First-principles data

orthorhombic K3 Se4 Ta1 [Pmn21] / r²SCAN+rVV10 / average surface energy γ_avg of the Wulff particle 0.19 J m-2 / flatness of the minimum-surface-energy crystal shape 1.02
orthorhombic Na1 O6 Rh3 [Pmm2] / DFT-r2SCAN / average surface energy γ_avg of the Wulff particle 0.33 J m-2 / fractional area of the dominant set of symmetry-equivalent faces on the Wulff polyhedron 81 % / flatness of the minimum-surface-energy crystal shape 7.98 / elongation of the equilibrium crystal shape 1.02 / equilibrium crystal shape (ECS) sphericity Ψ 0.49
cubic Ru1 Se1 Te1 [P213] / r²SCAN+rVV10 / average surface energy γ_avg of the Wulff particle 1.32 J m-2 / flatness of the minimum-surface-energy crystal shape 1 / elongation of the equilibrium crystal shape 1 / equilibrium crystal shape (ECS) sphericity Ψ 0.92 / E_form (5 nm NP) -0.257 eV atom⁻¹
orthorhombic Fe4 In2 Ti5 [Cmmm] / DFT-r2SCAN / average surface energy γ_avg of the Wulff particle 1.26 J m-2 / fractional area of the dominant set of symmetry-equivalent faces on the Wulff polyhedron 51 % / flatness of the minimum-surface-energy crystal shape 2.16 / elongation of the equilibrium crystal shape 1.05 / equilibrium crystal shape (ECS) sphericity Ψ 0.82 / E_form (5 nm NP) -0.002 eV atom⁻¹
orthorhombic Ba3 O13 Rb2 Rh1 Ta3 [Cmcm] / r²SCAN+rVV10 / average surface energy γ_avg of the Wulff particle 0.60 J m-2 / fractional area of the dominant set of symmetry-equivalent faces on the Wulff polyhedron 70 % / flatness of the minimum-surface-energy crystal shape 4.22 / elongation of the equilibrium crystal shape 1.01 / equilibrium crystal shape (ECS) sphericity Ψ 0.65 / E_form (5 nm NP) -2.834 eV atom⁻¹
BaSe3S4 [P3] / r²SCAN+rVV10 / average surface energy γ_avg of the Wulff particle 0.20 J m-2 / flatness of the minimum-surface-energy crystal shape 1 / E_form (5 nm NP) -0.540 eV atom⁻¹
hexagonal Cu4 Na1 O16 Rh8 [P-6m2] / DFT-r2SCAN / average surface energy γ_avg of the Wulff particle 0.49 J m-2 / fractional area of the dominant set of symmetry-equivalent faces on the Wulff polyhedron 71 % / flatness of the minimum-surface-energy crystal shape 4.88 / elongation of the equilibrium crystal shape 1 / E_form (5 nm NP) -0.800 eV atom⁻¹
trigonal B30 Cd3 Cs1 Hf11 Mg6 Zn1 [P31m] / DFT-r2SCAN / average surface energy γ_avg of the Wulff particle 0.60 J m-2 / fractional area of the dominant set of symmetry-equivalent faces on the Wulff polyhedron 81 % / flatness of the minimum-surface-energy crystal shape 8.23 / elongation of the equilibrium crystal shape 1 / equilibrium crystal shape (ECS) sphericity Ψ 0.49
tetragonal strontium peroxide (SrO2) [I4/mmm] / DFT-r2SCAN / average surface energy γ_avg of the Wulff particle 0.47 J m-2 / fractional area of the dominant set of symmetry-equivalent faces on the Wulff polyhedron 51 % / flatness of the minimum-surface-energy crystal shape 1.96 / elongation of the equilibrium crystal shape 1 / equilibrium crystal shape (ECS) sphericity Ψ 0.76 / E_form (5 nm NP) -2.023 eV atom⁻¹
tetragonal Ba3 O7 Ti2 [I4/mmm] / r²SCAN+U / average surface energy γ_avg of the Wulff particle 0.68 J m-2 / fractional area of the dominant set of symmetry-equivalent faces on the Wulff polyhedron 54 % / flatness of the minimum-surface-energy crystal shape 2.15 / elongation of the equilibrium crystal shape 1 / equilibrium crystal shape (ECS) sphericity Ψ 0.80 / E_form (5 nm NP) -3.257 eV atom⁻¹
orthorhombic Pt3 S4 Se4 Ta2 [Pbam] / r²SCAN+rVV10 / average surface energy γ_avg of the Wulff particle 0.50 J m-2 / fractional area of the dominant set of symmetry-equivalent faces on the Wulff polyhedron 68 % / flatness of the minimum-surface-energy crystal shape 1.16 / elongation of the equilibrium crystal shape 3.34 / equilibrium crystal shape (ECS) sphericity Ψ 0.75 / E_form (5 nm NP) -0.705 eV atom⁻¹
diyttrium carbide electride [R-3m] / DFT-r2SCAN / average surface energy γ_avg of the Wulff particle 0.98 J m-2 / flatness of the minimum-surface-energy crystal shape 1.32 / elongation of the equilibrium crystal shape 1 / E_form (5 nm NP) -0.223 eV atom⁻¹
rhombohedral P3 Pb1 [R-3m] / r²SCAN+rVV10 / average surface energy γ_avg of the Wulff particle 0.44 J m-2 / fractional area of the dominant set of symmetry-equivalent faces on the Wulff polyhedron 64 % / flatness of the minimum-surface-energy crystal shape 1.37 / elongation of the equilibrium crystal shape 1 / equilibrium crystal shape (ECS) sphericity Ψ 0.87 / E_form (5 nm NP) 0.091 eV atom⁻¹
tetragonal Ge1 Hf1 S1 [P4/nmm] / r²SCAN+rVV10 / average surface energy γ_avg of the Wulff particle 1.08 J m-2 / fractional area of the dominant set of symmetry-equivalent faces on the Wulff polyhedron 39 % / flatness of the minimum-surface-energy crystal shape 1.64 / elongation of the equilibrium crystal shape 1 / equilibrium crystal shape (ECS) sphericity Ψ 0.88 / E_form (5 nm NP) -1.073 eV atom⁻¹
monoclinic I4 Nb3 Se8 [P2/m] / r²SCAN+rVV10 / average surface energy γ_avg of the Wulff particle 0.18 J m-2 / fractional area of the dominant set of symmetry-equivalent faces on the Wulff polyhedron 36 % / flatness of the minimum-surface-energy crystal shape 1.72 / elongation of the equilibrium crystal shape 1.46 / equilibrium crystal shape (ECS) sphericity Ψ 0.84 / E_form (5 nm NP) -0.587 eV atom⁻¹
monoclinic Ga1 P2 Te4 Zr4 [P2/m] / DFT-r2SCAN / average surface energy γ_avg of the Wulff particle 0.28 J m-2 / fractional area of the dominant set of symmetry-equivalent faces on the Wulff polyhedron 65 % / flatness of the minimum-surface-energy crystal shape 3.77 / elongation of the equilibrium crystal shape 1.05 / equilibrium crystal shape (ECS) sphericity Ψ 0.66 / E_form (5 nm NP) -1.066 eV atom⁻¹
hexagonal Cl8 In2 V3 [P63/mmc] / r²SCAN+rVV10 / average surface energy γ_avg of the Wulff particle 0.20 J m-2 / fractional area of the dominant set of symmetry-equivalent faces on the Wulff polyhedron 68 % / flatness of the minimum-surface-energy crystal shape 4 / elongation of the equilibrium crystal shape 1 / E_form (5 nm NP) -1.429 eV atom⁻¹
hexagonal B2 Hf2 In1 [P-6m2] / DFT-r2SCAN / average surface energy γ_avg of the Wulff particle 2.11 J m-2 / fractional area of the dominant set of symmetry-equivalent faces on the Wulff polyhedron 38 % / flatness of the minimum-surface-energy crystal shape 1.16 / elongation of the equilibrium crystal shape 1 / equilibrium crystal shape (ECS) sphericity Ψ 0.95 / E_form (5 nm NP) -0.535 eV atom⁻¹
orthorhombic scandium(III) sulfide (Sc2S3) [Fddd] / r²SCAN+rVV10 / average surface energy γ_avg of the Wulff particle 0.71 J m-2 / fractional area of the dominant set of symmetry-equivalent faces on the Wulff polyhedron 49 % / flatness of the minimum-surface-energy crystal shape 1.12 / elongation of the equilibrium crystal shape 1.05 / equilibrium crystal shape (ECS) sphericity Ψ 0.84 / E_form (5 nm NP) -2.081 eV atom⁻¹
orthorhombic Co1 La2 [Pnma] / DFT-r2SCAN / average surface energy γ_avg of the Wulff particle 0.80 J m-2 / fractional area of the dominant set of symmetry-equivalent faces on the Wulff polyhedron 20 % / flatness of the minimum-surface-energy crystal shape 1.06 / elongation of the equilibrium crystal shape 1.18 / equilibrium crystal shape (ECS) sphericity Ψ 0.94 / E_form (5 nm NP) 0.141 eV atom⁻¹
tetragonal titanium dioxide (TiO2) [I4/m] / DFT-r2SCAN / average surface energy γ_avg of the Wulff particle 0.70 J m-2 / fractional area of the dominant set of symmetry-equivalent faces on the Wulff polyhedron 49 % / flatness of the minimum-surface-energy crystal shape 1 / elongation of the equilibrium crystal shape 2.16 / equilibrium crystal shape (ECS) sphericity Ψ 0.86 / E_form (5 nm NP) -3.208 eV atom⁻¹ [expt.: TiO2 (rutile, P42/mnm): mean surface energy = 2.2 J/m² (surface enthalpy)]
tetragonal Ba3 Br2 O4 Pd2 [I4/mmm] / r²SCAN+rVV10 / average surface energy γ_avg of the Wulff particle 0.42 J m-2 / fractional area of the dominant set of symmetry-equivalent faces on the Wulff polyhedron 66 % / flatness of the minimum-surface-energy crystal shape 4.01 / elongation of the equilibrium crystal shape 1 / equilibrium crystal shape (ECS) sphericity Ψ 0.68 / E_form (5 nm NP) -1.937 eV atom⁻¹
tetragonal zinc diphosphide / r²SCAN+rVV10 / average surface energy γ_avg of the Wulff particle 0.92 J m-2 / fractional area of the dominant set of symmetry-equivalent faces on the Wulff polyhedron 45 % / flatness of the minimum-surface-energy crystal shape 1.17 / elongation of the equilibrium crystal shape 1 / equilibrium crystal shape (ECS) sphericity Ψ 0.93 / E_form (5 nm NP) -0.164 eV atom⁻¹
L12-ordered CuAu3 / DFT-r2SCAN / average surface energy γ_avg of the Wulff particle 1.06 J m-2 / fractional area of the dominant set of symmetry-equivalent faces on the Wulff polyhedron 43 % / flatness of the minimum-surface-energy crystal shape 1 / elongation of the equilibrium crystal shape 1 / equilibrium crystal shape (ECS) sphericity Ψ 0.96 / E_form (5 nm NP) 0.112 eV atom⁻¹
rhombohedral As10 Cs3 Ga13 [R-3] / r²SCAN+rVV10 / average surface energy γ_avg of the Wulff particle 0.68 J m-2 / fractional area of the dominant set of symmetry-equivalent faces on the Wulff polyhedron 20 % / flatness of the minimum-surface-energy crystal shape 1.07 / E_form (5 nm NP) -0.291 eV atom⁻¹
monoclinic Nb29 S4 Se6 [C2/m] / DFT-r2SCAN / average surface energy γ_avg of the Wulff particle 0.72 J m-2 / fractional area of the dominant set of symmetry-equivalent faces on the Wulff polyhedron 64 % / flatness of the minimum-surface-energy crystal shape 4.26 / elongation of the equilibrium crystal shape 1.04 / equilibrium crystal shape (ECS) sphericity Ψ 0.65 / E_form (5 nm NP) -0.358 eV atom⁻¹
tetragonal C1 Mn2 [I4/m] / DFT-r2SCAN / average surface energy γ_avg of the Wulff particle 1.20 J m-2 / flatness of the minimum-surface-energy crystal shape 1 / elongation of the equilibrium crystal shape 1.14 / E_form (5 nm NP) 0.237 eV atom⁻¹
monoclinic Ga1 Mo1 O3 [C2/m] / r²SCAN+U / average surface energy γ_avg of the Wulff particle 1.25 J m-2 / fractional area of the dominant set of symmetry-equivalent faces on the Wulff polyhedron 33 % / flatness of the minimum-surface-energy crystal shape 1.68 / elongation of the equilibrium crystal shape 1.15 / equilibrium crystal shape (ECS) sphericity Ψ 0.84 / E_form (5 nm NP) -1.925 eV atom⁻¹
monoclinic La2 O10 Rb1 Ta1 Ti2 [P21/c] / DFT-r2SCAN / average surface energy γ_avg of the Wulff particle 0.59 J m-2 / fractional area of the dominant set of symmetry-equivalent faces on the Wulff polyhedron 61 % / flatness of the minimum-surface-energy crystal shape 3.27 / elongation of the equilibrium crystal shape 1.01 / equilibrium crystal shape (ECS) sphericity Ψ 0.72 / E_form (5 nm NP) -3.284 eV atom⁻¹
monoclinic ordered Zr0.5Ti0.5O2 [C2/c] / DFT-r2SCAN / average surface energy γ_avg of the Wulff particle 1.12 J m-2 / fractional area of the dominant set of symmetry-equivalent faces on the Wulff polyhedron 31 % / flatness of the minimum-surface-energy crystal shape 1.58 / elongation of the equilibrium crystal shape 1.24 / equilibrium crystal shape (ECS) sphericity Ψ 0.88 / E_form (5 nm NP) -3.435 eV atom⁻¹
rhombohedral Mo4 O12 Tl3 [R-3] / r²SCAN+U / average surface energy γ_avg of the Wulff particle 0.25 J m-2 / fractional area of the dominant set of symmetry-equivalent faces on the Wulff polyhedron 79 % / flatness of the minimum-surface-energy crystal shape 1 / elongation of the equilibrium crystal shape 3.32 / E_form (5 nm NP) -1.722 eV atom⁻¹
orthorhombic O5 Pt1 Rb2 Te1 [Cmcm] / DFT-r2SCAN / average surface energy γ_avg of the Wulff particle 0.48 J m-2 / fractional area of the dominant set of symmetry-equivalent faces on the Wulff polyhedron 43 % / flatness of the minimum-surface-energy crystal shape 1.26 / equilibrium crystal shape (ECS) sphericity Ψ 0.80 / E_form (5 nm NP) -1.220 eV atom⁻¹